Simulation summary

formula & space group & case & theory & remark & specific surface energy [J m-2] & experiment \\
\hline
Zr2AuAg (110) surface & P4/mmm, #123 & 8.6 Å thin film & HSE06 & doubtful: it includes the strain energy of another functional's geometry & 1.42 & - \\
trisilver tetroxide (Ag3O4) & P2_1/c, #14 & (010) surface, 9.2 Å thin film & MACE-MPA-0 (machine-learned potential) & - & 0.74 & - \\
Mg2Rh & I4/mmm & (110) surface, 11.2 Å film & r2SCAN & - & 1.47 & - \\
BaGeP2 (110) surface & I-42d, #122 & 5.1 Å thin film & r2SCAN+SOC & doubtful: it includes the strain energy of another functional's geometry & 0.47 & - \\
IrPTe & Pbca & (001) surface, 12.2 Å film & PET-MAD-S 1.6 (machine-learned potential) & - & 0.74 & - \\
Zr2MoB6 (10-10) surface & P6/mmm, #191 & 18.6 Å thin film & LDA & doubtful: it includes the strain energy of another functional's geometry & 3.24 & - \\
Zr3Pd2Al (101) surface & P4/mmm, #123 & 11.7 Å thin film & r2SCAN & doubtful: it includes the strain energy of another functional's geometry & 1.84 & - \\
TiTaZnC (11-20) surface & R3m, #160 & 9.2 Å thin film & GAM & doubtful: it includes the strain energy of another functional's geometry & 2.46 & - \\
CdZn2Te3 (010) surface & Imm2, #44 & 19.7 Å thin film & PET-OMat-S (machine-learned potential) & - & 0.23 & - \\
Ti2Nb5Mo (100) surface & I4/mmm, #139 & 9.1 Å thin film & rev-vdW-DF2 & doubtful: it includes the strain energy of another functional's geometry & 2.29 & - \\
LiLaAg2P2 (10-10) surface & P-3m1, #164 & 3.7 Å thin film & PET-OMAD-S (machine-learned potential) & - & 1.18 & - \\
D024 TiNi3 (0001) surface & - & 18.5 Å thin film & LDA & doubtful: it includes the strain energy of another functional's geometry & 2.64 & - \\
Na2Li2IrO4 & C2/m & (001) surface, 6.0 Å film & LDA & doubtful: it includes the strain energy of another functional's geometry & 0.58 & - \\
SrAgIn (10-10) surface & P-62m, #189 & 13.5 Å thin film & HISS & doubtful: it includes the strain energy of another functional's geometry & 0.67 & - \\
HgGa4Sb4Te & R3m & (11-20) surface, 8.7 Å film & LDA & doubtful: it includes the strain energy of another functional's geometry & 0.52 & - \\
Ba2NiCu & R3m & (11-20) surface, 4.3 Å film & SOGGA & doubtful: it includes the strain energy of another functional's geometry & 0.59 & - \\
NbNi2Si2 & I4/mmm & (100) surface, 7.2 Å film & HSE06 & doubtful: it includes the strain energy of another functional's geometry & 2.64 & - \\
Ag7Cu2 (100) surface & P-1, #2 & 9.3 Å thin film & HSE06 & doubtful: it includes the strain energy of another functional's geometry & 0.96 & - \\
La3RhIn3Sn2 (10-10) surface & P-62m, #189 & 19.9 Å thin film & PET-OMat-S (machine-learned potential) & - & 0.65 & - \\
NaGeP & P63mc & (11-20) surface, 5.4 Å film & PET-OMAD-S (machine-learned potential) & - & 0.58 & - \\
Sc3BC3 (110) surface & P4/mmm, #123 & 9.3 Å thin film & LDA & doubtful: it includes the strain energy of another functional's geometry & 1.52 & - \\
La2Pd2SiAs (11-20) surface & P-6m2, #187 & 4.3 Å thin film & PET-OMAD-S (machine-learned potential) & - & 1.18 & - \\
LaPdAuSn2 (100) surface & P4/nmm, #129 & 9.2 Å thin film & PBEsol & - & 1.03 & - \\
anatase-type zirconium oxide (110) surface & - & 7.1 Å thin film & r2SCAN & - & 1.79 & ZrO2 (monoclinic, P21/c): mean surface energy 2.9 J/m² (surface enthalpy, hydrated surface, averaged over facets, calorimetry on nanoparticles) \\